Calculated properties

[GGA-PBEsol] Bi2Sb2STe5 (space group Cm), (010) surface, 6.4 Å film: E_surf = 0.44 J/m2
[LAK] YInAl2O6 (space group R32) (remark: doubtful: it includes the strain energy of another functional's geometry): YAlO₃–InAlO₃ mixing energy (R3̄c endmembers as reference) = 13.48 meV/atom
[SevenNet-l3i5 (machine-learned potential)] V₂NbTa₂C₅ (space group Immm, orthorhombic): ΔE_f = -0.48 eV per atom
[r²SCAN] spinel CdIn₂S₄: theoretical energy gap = 1.75 eV [expt.: band gap = 2.28 eV (spinel, 300 K, indirect, allowed, optical)]
[GGA-PBE] Ti₂Sn(112̄0) surface (space group P6₃/mmc, hexagonal), 9.4 Å film: E_vac − E_F = 4.26 eV
[WC] SnSiGe₂ (space group R3m, rhombohedral) (remark: doubtful): density of states within about 0.2 eV of the Fermi energy = 0.049 states/eV per atom
[HSE06+D3(BJ)] SnSiO4 (space group Pmn21), (100) surface, 6.0 Å film (remark: doubtful: the cells may differ in a second way, such as a distortion that only some of them made, so their differences needn't come from the stated change): EA = 5.95 eV
[r²SCAN] CoAgSn₂(010) surface (space group Pmn2₁, orthorhombic), 13.8 Å film: density of states within about 0.2 eV of the Fermi energy = 0.622 states/eV per atom
[PBE+D3(BJ)] VSnS₄ (space group P2/m, monoclinic), atomically thin sheet, 1 layer: E_vac − E_F = 5.95 eV
[r²SCAN] NaAlSi (space group P4/nmm, tetragonal), substitutional Mg on the Na site, 12.5% Mg: a = 4.104 Å, lattice constant c = 7.188 Å, average distance from the dopant site to its 13 nearest neighbors = 3.258 Å, relative variation of the volume per atom = -1.839 %
[SCAN] Al₂Se₃(010) surface (space group Cc, monoclinic), 6.7 Å film (remark: doubtful: it includes the strain energy of another functional's geometry): E_surf = 0.12 J/m2
[PBE+D3(BJ)] As₄P₃Br₃ (space group Cm, monoclinic): ΔE_f = -0.11 eV per atom